Simulation summary

Task: estimate the transition-state theory on RPBE//r²SCAN+rVV10 result for the etch step (*Ge)(*GeH)(*Si)Si(OH) + HF(g) → (*Ge)(*GeH)SiF(OH) + *SiH (HF breaking the Si-Si back bond) on (100)-oriented Si₀.₅Ge₀.₅ with every surface dimer passivated as Si–OH and Ge–H, on alternate sides of the dimer row (initial coordination shell of Si: O at 1.66 Å, Si at 2.36 Å, two Ge at 2.40 and 2.47 Å, rupture of the 2.36 Å bond, supercell area 1.22 nm²) (remark: r2SCAN+rVV10 missed its lab check on barriers; one random arrangement of the alloy).
Answer: log10 of the elementary-step rate per free surface site in s⁻¹ from the gas at p = 1 Torr and T = 250 °C -10.4, log10 of the elementary-step rate per free surface site in s⁻¹ from the gas at p = 1 Torr and T = 600 °C -5.2, log₁₀ of the surface reaction rate constant k (s⁻¹) from the adsorbed state at 25 °C -15.0, log₁₀ of the surface reaction rate constant k (s⁻¹) from the adsorbed state at 250 °C -3.1 and log₁₀ of the surface reaction rate constant k (s⁻¹) from the adsorbed state at 600 °C 3.2

Q: What does harmonic transition-state theory on r²SCAN+rVV10//rev-vdW-DF2 give for the reaction Ru(EtCp)* → Ru* + (EtCp)* on Ru(10-15) (remark: the same calculation in rev-vdW-DF2 missed its lab check on barriers)?
A: The decadic logarithm of the forward rate coefficient in s⁻¹ at 200 °C is 1.5, the decadic logarithm of the forward rate coefficient in s⁻¹ at 300 °C is 3.5, the decadic logarithm of the forward rate coefficient in s⁻¹ at 400 °C is 4.9 and the common logarithm of the rate constant of the back reaction in s⁻¹ per site, at 300 °C and unit coverages is 7.2.

Task: estimate the r²SCAN+rVV10 result for an m-HfO₂ (010) slab in vacuum (P21/c, 6 cation layers) (1 O replaced by NH on each surface per 26 Å² cell) (remark: not checked against measurements).
Answer: surface relaxation of the metal-layer spacing d_1,2 compared with the bulk crystal (first layer outermost, mean of both surfaces) -8.7 %, surface relaxation of the metal-layer spacing d_2,3 compared with the bulk crystal (first layer outermost, mean of both surfaces) 1.8 % and surface relaxation of the metal-layer spacing d_3,4 compared with the bulk crystal (first layer outermost, mean of both surfaces) -0.7 %

Task: estimate the r²SCAN+rVV10 result for pseudomorphic Ni on Cu(110).
Answer: equibiaxial mismatch strain εxx = εyy relative to the film's own fcc (110) (tensile > 0) 2.7 %

Task: estimate the HSE06-D3(BJ)//r²SCAN+rVV10 result for bis(ethylbenzene)molybdenum adsorbed on a full inhibitor layer of acetic acid (bound by AcOH + OH* → C2H3O2* + H2O; 3.4 per nm²), less one molecule per cell, on amorphous SiO₂ with 4.1 OH/nm² (in-plane cell area 1.45 nm²) (remark: not checked against measurements; a structure isn't fully relaxed; one patch of a glass that a learned potential made; the slab has a lower form).
Answer: energy change on adsorption of the intact molecule (negative if bound) -0.72 eV

Q: What does RPBE on rescaled rev-vdW-DF2 geometries give for substitutional Br at the Nb site 3.3 Å below the Si-terminated NbSi₂(101̄2) surface (Br does not stay on-site when relaxed) (remark: the same calculation in rev-vdW-DF2 missed its lab check on pure metals; a host atom moved far off its site; metastable, as a structure with a displaced host atom lies over 1 eV lower)?
A: The E_sub (Br from HBr(g) − ½H₂(g), Nb to Nb(s)) is 5.88 eV.

Q: What does B2GP-PLYP-D3(BJ)//ωB97X-D3(BJ) give for the gas-phase electron-impact dissociative ionization e + COBr → CO⁺ + Br + 2e (remark: not checked against measurements)?
A: The thermochemical threshold at 0 K is 13.94 eV.

Task: estimate the r²SCAN molecular dynamics result for the Si PKA in cubic silicon (space group Fd3̄m) (E_PKA = 17.2 eV, one run, T = 0 K, 144 atoms, CN = 4 (Si), initial velocity along [1 0.31 -0.38], 56° off the PKA→bonded neighbor vector, impact parameter b = 0.2 Å to Si 4.5 Å ahead).
Answer: E_pot(t = 38.88 fs) − E_pot(perfect crystal) 11.09 eV, E_pot(t = 55.01 fs) − E_pot(perfect crystal) 11.45 eV and E_pot(t = 84.07 fs) − E_pot(perfect crystal) 14.65 eV

Task: estimate the RPBE result for Cu self-diffusion along the coincidence interface of Cu(111) with C-terminated 3C-SiC(-1-1-1) (13:9 coincidence cell, rotation angle 13.9°, SiC strained by -1.4% and -1.4%) (remark: the same calculation in r2SCAN missed its lab check; an idealized interface).
Answer: sum of migration energy along [1̄01] and any defect formation energy 0.97 eV and sum of migration energy along [12̄1] and any defect formation energy 0.97 eV

Q: What does LAK ΔSCF on r²SCAN geometries give for an O atom (of a hydroxyl; neighbours In at 2.12 Å (which has 5 O), In at 2.40 Å (5 O); H at 0.979 Å; 0.98 Å from the defect) at interstitial H (charge +1; as a hydroxyl; nearest metals In at 2.6 Å, In at 2.6 Å, In at 3.0 Å, Ga at 3.0 Å and Zn at 3.3 Å) in low-density amorphous InGaZnO₄ (4.75 g/cm³) (remark: a learned potential made the glass; without the cell's charged background, about 0.2 eV higher per unit of positive charge)?
A: The O 1s core-level shift (CLS) from the mean O binding energy in the pristine film is 1.52 eV.

Task: estimate the PBEsol + Landauer transport result for the body-centred cubic W(110) / O / body-centred cubic W(110) stack with O at 28.2 × 10¹⁴ cm⁻² (written bottom/top, parallel close-packed rows) (remark: the same calculation in r2SCAN missed its lab check on sharp joins of pure metals; an idealized interface; a lower structure may exist).
Answer: resistance-area product 97.2 fΩ m², average probability of electron reflection 98.9 % and specific Landauer conductance (per unit area) 0.01017 ×10¹⁵ S/m²

Q: What does harmonic transition-state theory on rev-vdW-DF2 give for dissociation of adsorbed AlH(CH₃)Cl into AlH(CH₃)* and Cl* on Al-terminated Al₃Ta(110) (remark: this method missed its lab check on barriers)?
A: The decadic logarithm of the forward rate coefficient in s⁻¹ at 200 °C is 8.7, the decadic logarithm of the forward rate coefficient in s⁻¹ at 300 °C is 9.4, the decadic logarithm of the forward rate coefficient in s⁻¹ at 400 °C is 9.9, the common logarithm of the rate constant of the back reaction in s⁻¹ per site, at 300 °C and unit coverages is 12.9 and the log10 of the reactive sticking coefficient at 300 °C is 0.0.

Task: estimate the rev-vdW-DF2//r²SCAN+rVV10 result for the reaction SnCl4(g) + H* → SnCl3* + HCl(g) (exchange with a surface group; the two bonds swap partners) at a surface Ge atom on Ge(110) surface with H termination (in-plane supercell area 1.36 nm²) (remark: not checked against measurements).
Answer: activation energy from the adsorbed state 1.36 eV, transition-state energy relative to the separated reactants 1.04 eV, reverse barrier from the adsorbed products 1.70 eV and ΔE‡_overall, largest rise from any state to a subsequent one, desorption step included 1.36 eV

Task: estimate the HSE06 + transition-state theory with r²SCAN prefactors result for a H₂ molecule at an interstitial site in amorphous InGaZnO with an In:Ga:Zn ratio of 1:3:6 (averaged over void-adjacent sites) (remark: a learned potential made the glass; not checked against measurements).
Answer: log10(Γ/s⁻¹) for H₂ site-to-site hopping via the lowest barrier, q = 0, T = 100 °C -1.2, log10(Γ/s⁻¹) for H₂ site-to-site hopping via the lowest barrier, q = 0, T = 250 °C 2.6 and log10(Γ/s⁻¹) for H₂ site-to-site hopping via the lowest barrier, q = 0, T = 400 °C 4.7

Q: What does rev-vdW-DF2 give for HCOOH adsorbed on the clean Cu(111) surface (non-dissociative adsorption, θ = 1.14 nm⁻²) (remark: the same calculation in r2SCAN+rVV10 missed its lab check)?
A: The adsorption energy (negative if bound) is -0.43 eV.

Q: What does HSE06 on r²SCAN geometries give for bulk GaAs (F-43m) in which 3.7% of the gallium sites are occupied by silicon (impurity density 8.1×10²⁰ cm⁻³) (periodic dopants in charge state q = 0, undoped lattice parameters from r2SCAN, w/o SOC) (remark: this method missed its lab check)?
A: The BM shift (undoped host, RBA, same electron density n) is 0.811 eV, the rigid-band electron optical effective mass of the undoped host at equal carrier density is 0.204 m0 and the unscreened plasma frequency ħω_p (rigid-band model of the undoped host, same electron density) is 2.34 eV.

Q: What does ωB97M-V//ωB97X-D3(BJ) give for gaseous GaPhCl (name: chloro(phenyl)gallium) (remark: not checked against measurements)?
A: The adiabatic IP is 6.78 eV.

Q: What does RPBE ΔSCF on r²SCAN+rVV10 geometries give for a surface Mo atom (bonded to O and 9 Mo, and to N and 2 F of the adsorbate; 0.9 Å below the adsorbate-free surface's top heavy atom) beside reacted NF3 (split into N (on Mo) and 3 × F (on Mo)) on Mo(110)-(2×1)-O (θ = 1/2, 3-fold hollow sites) (θ = 0.89 nm⁻²) (remark: its lab check passed, but had no case like this; other products may be lower)?
A: The Mo 3d5/2 BE (vs. EF, one-point calibration to experiment) is 228.59 eV and the Mo 3d5/2 CLS relative to the substrate component is 0.70 eV.

Task: estimate the ωB97M-V/SMD//B3LYP-D4 result for the aqueous cleavage of the Si-Si bond of Si(SiH3)F2-SiH3 (a cluster model of silicon) by F⁻ (3 further explicit waters, etchant at 1 mol/L, associative path) (remark: this method missed its lab check).
Answer: effective activation Gibbs energy at 25 °C (maximum rise above the lowest preceding minimum, reactants included) 56.6 kJ mol⁻¹, log10(k_Eyring/s⁻¹) per bond at 25 °C with 1 mol/L etchant 2.9 and Eyring log(k2/M⁻¹ s⁻¹) per bond at 25 °C and infinite dilution 4.6

Task: estimate the ωB97M-V//ωB97X-D3(BJ) result for gaseous WCl3(NH2) (name: amidotrichlorotungsten) (remark: the singlet is spin-contaminated, so the true gap is probably about twice this).
Answer: electronic energy of the singlet state with respect to the triplet state 0.24 eV

Task: estimate the r²SCAN on r²SCAN+rVV10 geometries result for a Ti atom (bonded to 4 O) of gaseous tetraisopropoxotitanium (Ti(OiPr)4) (single molecule in vacuum).
Answer: Ti Bader charge (ground state) 2.23 e and Bader charge of Ti with the core hole (hole charge included) 2.02 e

Task: estimate the ωB97M-V/C-PCM//B3LYP-D4 with no outer waters result for the aqueous equilibrium [MoO4]²⁻ + C6H5NO2 ⇌ [MoO3(C6H4NO2)(OH)]²⁻ (ligand, in any protonation state: picolinate) (remark: not checked against measurements, and ωB97M-V/SMD's mean absolute error on binding constants is 8.1 log units).
Answer: common logarithm of the reaction equilibrium constant at 25 °C 1.3

Q: What does r²SCAN-D4//ωB97X-D3(BJ) give for ion-pair production in the gas phase (e + Ni(CO)₄ → CO⁺ + Ni(CO)₃⁻ + e) (remark: not checked against measurements)?
A: The thermochemical threshold at 0 K is 13.75 eV.

Q: What does r²SCAN+rVV10 give for an m-ZrO₂ (011) slab in vacuum (P21/c, 4 cation layers) (no adsorbates) (remark: not checked against measurements)?
A: The mean cation Bader charge QB in cation layer 1 from the surface, averaged over the upper and lower faces is 2.59 e and the mean cation Bader charge QB in cation layer 2 from the surface, averaged over the upper and lower faces is 2.66 e.